Crystal & Case & Theory & Remark & Average reaction energy per adsorbate (uncoated surface and gas as reference, negative = favourable) [eV] & Work function of the unfunctionalized surface [eV] \\
\hline
Co(0001) (clean surface) & ordered monolayer of the carboxylic acid C12H25NO2 (R-COOH → RCOO* + ½ H2, R = 11-aminoundecyl), 5.44 molecules per nm², 2 per cell & r2SCAN+rVV10 on rev-vdW-DF2 geometries & not checked against measurements & -2.09 & 5.12 \\